First-principles data

wurtzite Al0.83Sc0.17N alloyed with In at 12.5% of the cation sites, stress-free, one quasi-random Al34Sc8In6N48 cell by PBEsol → piezoelectrically stiffened longitudinal sound velocity along the c axis 8.59 km s⁻¹
wurtzite AlN with Zn on 2.08% of the cation sites and O on 2.08% of the anion sites, stress-free, one quasi-random Al47ZnN47O cell by PBEsol → piezoelectrically stiffened longitudinal sound velocity along the c axis 10.70 km s⁻¹
Sr and Ti co-doped wurtzite AlN (4.17% and 4.17% of cation sites, respectively), stress-free, one quasi-random Al44Sr2Ti2N48 cell by r²SCAN+rVV10 → piezoelectrically stiffened longitudinal sound velocity along the c axis 10.29 km s⁻¹
Zn and Hf co-doped wurtzite Al0.75Sc0.25N (8.33% and 8.33% of cation sites, respectively), stress-free, one quasi-random Al28Sc12Hf4Zn4N48 cell by r²SCAN+rVV10 → piezoelectrically stiffened longitudinal sound velocity along the c axis 7.75 km s⁻¹
wurtzite Al0.67Sc0.33N alloyed with Lu at 2.08% of the cation sites, stress-free, one quasi-random Al31Sc16LuN48 cell by r²SCAN+rVV10 → piezoelectrically stiffened longitudinal sound velocity along the c axis 8.51 km s⁻¹
Ca and Ti co-doped wurtzite AlN (16.7% and 16.7% of cation sites, respectively), stress-free, one quasi-random Al32Ca8Ti8N48 cell by r²SCAN+rVV10 → piezoelectrically stiffened longitudinal sound velocity along the c axis 8.89 km s⁻¹
wurtzite Al0.75Sc0.25N in which Be replaces 4.17% of the cations and O replaces 4.17% of the anions, stress-free, one quasi-random Al34Sc12Be2N46O2 cell by LDA → piezoelectrically stiffened longitudinal sound velocity along the c axis 9.06 km s⁻¹
wurtzite Al0.67Sc0.33N alloyed with La at 8.33% of the cation sites, (0001) film at +1% biaxial strain, one quasi-random Al28Sc16La4N48 cell by r²SCAN+rVV10 (remark: not checked against measurements) → piezoelectrically stiffened longitudinal sound velocity along the c axis 8.08 km s⁻¹
Li and Ta co-doped wurtzite GaN (8.33% and 8.33% of cation sites, respectively), stress-free, one quasi-random Ga40Li4Ta4N48 cell by r²SCAN+rVV10 (remark: not checked against measurements) → piezoelectrically stiffened longitudinal sound velocity along the c axis 6.85 km s⁻¹
wurtzite AlN alloyed with Sc at 8.33% of the cation sites, (0001) film at +1% biaxial strain, one quasi-random Al44Sc4N48 cell by r2SCAN (remark: not checked against measurements) → piezoelectrically stiffened longitudinal sound velocity along the c axis 10.27 km s⁻¹
Mg and Ti co-doped wurtzite Al0.75Sc0.25N (8.33% and 8.33% of cation sites, respectively), stress-free, one quasi-random Al28Sc12Ti4Mg4N48 cell by r2SCAN → piezoelectrically stiffened longitudinal sound velocity along the c axis 8.67 km s⁻¹
Sr and Ge co-doped wurtzite GaN (16.7% and 16.7% of cation sites, respectively), stress-free, one quasi-random Ga32Sr8Ge8N48 cell by LDA (remark: not checked against measurements; linear only in small strains) → piezoelectrically stiffened longitudinal sound velocity along the c axis 6.67 km s⁻¹
wurtzite Al0.67Sc0.33N in which Zn replaces 8.33% of the cations and O replaces 8.33% of the anions, stress-free, one quasi-random Al28Sc16Zn4N44O4 cell by PBEsol → piezoelectrically stiffened longitudinal sound velocity along the c axis 7.93 km s⁻¹
wurtzite GaN with O on 6.25% of the anion sites and compensating vacancies on 2.08% of the cation sites, stress-free, Ga47N45O3 cell by HSE06 (remark: not checked against measurements) → piezoelectrically stiffened longitudinal sound velocity along the c axis 7.99 km s⁻¹
In and La co-doped wurtzite AlN (12.5% and 12.5% of cation sites, respectively), stress-free, one quasi-random Al36In6La6N48 cell by PBEsol → piezoelectrically stiffened longitudinal sound velocity along the c axis 8.02 km s⁻¹
wurtzite BeO with Mg on 25% of the cation sites, stress-free, one quasi-random Be36Mg12O48 cell by HSE06 (remark: not checked against measurements) → piezoelectrically stiffened longitudinal sound velocity along the c axis 10.47 km s⁻¹
w-AlN with 6.25% O on the anion sublattice and 2.08% compensating vacancies on the cation sublattice, (0001) film at +1% biaxial strain, Al47N45O3 cell by r2SCAN (remark: not checked against measurements) → piezoelectrically stiffened longitudinal sound velocity along the c axis 10.73 km s⁻¹
wurtzite GaN alloyed with Sc at 8.33% of the cation sites, (0001) film at +3% biaxial strain, one quasi-random Ga44Sc4N48 cell by r2SCAN (remark: not checked against measurements) → piezoelectrically stiffened longitudinal sound velocity along the c axis 7.45 km s⁻¹
wurtzite ZnO with Mg on 25% of the cation sites, with the dopants filling whole columns along c, stress-free, Zn36Mg12O48 cell by r2SCAN (remark: not checked against measurements) → piezoelectrically stiffened longitudinal sound velocity along the c axis 6.75 km s⁻¹
wurtzite GaN alloyed with Y at 33.3% of the cation sites, (0001) film at -3% biaxial strain, one quasi-random Ga32Y16N48 cell by r2SCAN (remark: not checked against measurements) → piezoelectrically stiffened longitudinal sound velocity along the c axis 6.84 km s⁻¹
Li and Si co-doped wurtzite AlN (4.17% and 8.33% of cation sites, respectively), stress-free, one quasi-random Al42Si4Li2N48 cell by PBEsol → piezoelectrically stiffened longitudinal sound velocity along the c axis 10.75 km s⁻¹
wurtzite Al0.75Sc0.25N with Zn on 2.08% of the cation sites and Zr on 2.08% of the cation sites, stress-free, one quasi-random Al34Sc12ZrZnN48 cell by HSE06 → piezoelectrically stiffened longitudinal sound velocity along the c axis 9.12 km s⁻¹
wz-AlN, (0001) film at -2% biaxial strain by r2SCAN (remark: not checked against measurements) → piezoelectrically stiffened longitudinal sound velocity along the c axis 11.67 km s⁻¹
wurtzite Al0.75Sc0.25N in which Zn replaces 8.33% of the cations and O replaces 8.33% of the anions, stress-free, one quasi-random Al32Sc12Zn4N44O4 cell by r²SCAN+rVV10 → piezoelectrically stiffened longitudinal sound velocity along the c axis 8.88 km s⁻¹
Mg-substituted wurtzite Al0.67Sc0.33N, 12.5% on cation sites, with 4.17% of N sites vacant to compensate, stress-free, one quasi-random Al26Sc16Mg6N46 cell by HSE06 → piezoelectrically stiffened longitudinal sound velocity along the c axis 8.13 km s⁻¹
Mg and Ta co-doped wurtzite AlN (16.7% and 8.33% of cation sites, respectively), (0001) film at +2% biaxial strain, one quasi-random Al36Mg8Ta4N48 cell by r²SCAN+rVV10 (remark: not checked against measurements) → piezoelectrically stiffened longitudinal sound velocity along the c axis 8.48 km s⁻¹
Be-substituted wurtzite Al0.75Sc0.25N, 6.25% on cation sites, with 2.08% of N sites vacant to compensate, stress-free, one quasi-random Al33Sc12Be3N47 cell by PBEsol → piezoelectrically stiffened longitudinal sound velocity along the c axis 8.97 km s⁻¹
wurtzite AlN alloyed with Sb at 25% of the cation sites, stress-free, one quasi-random Al36Sb12N48 cell by PBEsol → piezoelectrically stiffened longitudinal sound velocity along the c axis 7.86 km s⁻¹
wurtzite GaN alloyed with La at 16.7% of the cation sites, (0001) film at -1% biaxial strain, one quasi-random Ga40La8N48 cell by LDA (remark: not checked against measurements) → piezoelectrically stiffened longitudinal sound velocity along the c axis 6.85 km s⁻¹
Ca and Ta co-doped wurtzite AlN (4.17% and 2.08% of cation sites, respectively), stress-free, one quasi-random Al45Ca2TaN48 cell by r²SCAN+rVV10 → piezoelectrically stiffened longitudinal sound velocity along the c axis 10.30 km s⁻¹
wurtzite AlN alloyed with La at 8.33% of the cation sites, (0001) film at +2% biaxial strain, one quasi-random Al44La4N48 cell by r²SCAN+rVV10 (remark: not checked against measurements) → piezoelectrically stiffened longitudinal sound velocity along the c axis 9.46 km s⁻¹
Zn and Hf co-doped wurtzite GaN (4.17% and 4.17% of cation sites, respectively), stress-free, one quasi-random Ga44Zn2Hf2N48 cell by PBEsol (remark: not checked against measurements) → piezoelectrically stiffened longitudinal sound velocity along the c axis 7.53 km s⁻¹